DFT results

B2GP-PLYP-D3(BJ)//ωB97X-D3(BJ) gives gaseous WCl5(OEt) (name: pentachloro(ethoxo)tungsten) (remark: not checked against measurements) an IE_v of 10.52 eV, a vertical electron affinity (VEA) of 3.26 eV, an adiabatic electron affinity EA_ad of 3.51 eV and a vertical detachment energy of the anion of 3.61 eV. PBEsol on HSE06 geometries predicts that an As_{Si}-F_{O} pair in α-quartz SiO₂ (charge -1, spin 1/2, about C1 symmetry, nucleus: O with 1 Si at 1.58 Å and 1 As at 1.90 Å, part of the defect, 1.9 Å from the atom with the most spin) (remark: this charge is never the stable one) has a ¹⁷O Fermi contact term of -21.2 MHz, an electron–nuclear dipolar coupling constant T for ¹⁷O (A∥ = A_iso + 2T) of -12.1 MHz, a C_Q(¹⁷O) of -3.55 MHz and a Voronoi spin population of the atom of 0.081 electrons. DD-PBE0 on HSE06 geometries gives a V_{Ge}-V_{Si} pair in zincblende Si₀.₅Ge₀.₅ [F4̄3m, cubic] (an ordered alloy, charge -1, spin 1/2, about C1 symmetry, nucleus: Si with 4 Ge at 2.39 to 2.43 Å, 5.88 Å from the atom with the most spin) (remark: the ground state is unsure; sensitive to the k-mesh) a Voronoi spin population of the atom of 0.054 electrons. r2SCAN+rVV10 predicts that the band of the Ru-O stretch of O bonded to Mo and Ru (one mode per cell) at the reacting site after the step MoOCl4 → MoOCl3* + Cl* on clean Ru(0001) (cell area 1.0 nm²) (remark: such values missed their lab check in r2SCAN+rVV10; the product may have lower forms) has a harmonic frequency of 393 1/cm. r2SCAN gives an O atom (bonded to 2 In and 2 Zn; 3.64 Å from the defect) at interstitial H (charge -1; as a hydroxyl; nearest metals Zn at 2.5 Å, Ga at 2.8 Å, In at 2.8 Å, In at 3.0 Å and In at 3.0 Å) in amorphous In-Ga-Zn oxide (In:Ga:Zn = 2:1:1) (remark: not checked against measurements; a learned potential made the glass; it may ionize in a larger cell; metals trap two of the electrons, and in HSE06 such forms are almost never as stable as charge +1; without the cell's charged background, about 0.2 eV higher per unit of positive charge; with the core hole its sign may differ) an initial-state O 1s core-level binding energy shift relative to the O average in the defect-free film of 0.09 eV and an initial-state chemical shift of the O 1s XPS binding energy from the same atom's defect-free value of -0.50 eV. r2SCAN predicts that Hᵢ in wurtzite GaN (overall spin moment 1 μB when the defect charge is 0, 0 μB when it is -1) (remark: one charge is never the lowest (negative U); such energies were too low in their lab check) has a vertical optical ionization energy, electron to the conduction band, initial charge state -1 of 1.65 eV and an E_em for hole capture at q = -1 (vertical, if radiative) of 0.72 eV. transition-state theory on rev-vdW-DF2//r2SCAN+rVV10 predicts that the reaction PhNMe2 → C8H10N* + H* (by C-H scission, on the surface's metal atoms; PhNMe2 = N,N-dimethylaniline) on clean TiN(100) surface (supercell area 1.16 nm², p_gas = 10 Pa) (remark: this method missed its lab check on sticking probabilities; assumes that the H is carried off) has a log10 of the site-normalized net reaction rate in s⁻¹ at 150 °C, with competing channels neglected of -6.8, a log10 of the site-normalized net reaction rate in s⁻¹ at 250 °C, with competing channels neglected of -5.9, a log10 of the site-normalized net reaction rate in s⁻¹ at 350 °C, with competing channels neglected of -5.2 and a log10 of the site-normalized net reaction rate in s⁻¹ at 450 °C, with competing channels neglected of -4.7. ωB97M-V/SMD//B3LYP-D4 gives the first intermediate in the aqueous cleavage of the Ge-O bond of GeF3-OSiH3 (a cluster model of SiGe's oxide) by F⁻ (3 further explicit waters, etchant at 1 mol/L, associative path; at this point: adduct) a WBI of the Ge–O bond to the leaving group of 0.68, an IAO charge on the central Ge atom of 1.86 e and an IAO charge on the leaving O of -0.97 e.